First-principles data

(cyclopentadienyl)tris(dimethylamido)hafnium adsorbed on a full inhibitor layer of 1,3-dimethylimidazol-2-ylidene (bound by IMe → C5H7N2* + ½ H2; 3.4 per nm²), less one molecule per cell, on W (110), bare (1.48 nm² cell) was studied in r²SCAN+rVV10, where its shortest distance from the molecule's H to the surface's W equals 2.80 Å, its height of the precursor's Hf above the undisturbed layer's top heavy atom equals 1.3 Å and its net Bader charge of the adsorbed molecule equals -0.07 e.